DFT results

- hexagonal LiMg (P-6m2): PBEsol (remark: doubtful) electrons' mean free path at 300 K 10.68 nm
- hexagonal TaVB4 (P6/mmm), SL with (m, n) = (1, 1): r2SCAN electrons' mean free path at 300 K 7.099 nm
- cubic Ba2As (Fm-3m): r2SCAN electrons' mean free path at 300 K 5.959 nm
- hexagonal HfMgB4 (P6/mmm), SL with (m, n) = (1, 1): PBEsol electrons' mean free path at 300 K 29.25 nm
- cubic Ta2WRu (Fm-3m): PBEsol electrons' mean free path at 300 K 30.83 nm
- cubic MgRuAgSi (F-43m): r2SCAN electrons' mean free path at 300 K 5.562 nm
- cubic AlPdNiIn (F-43m): r2SCAN electrons' mean free path at 300 K 10.60 nm
- ScAu2Al (Fm-3m): r2SCAN electrons' mean free path at 300 K 2.826 nm
- rhombohedral Ba2NiGe (R3m): PBEsol (remark: doubtful) electrons' mean free path at 300 K 6.305 nm
- Y2GaAg (Fm-3m): r2SCAN electrons' mean free path at 300 K 6.076 nm
- cubic MgScAu2 (Fm-3m): PBEsol electrons' mean free path at 300 K 7.534 nm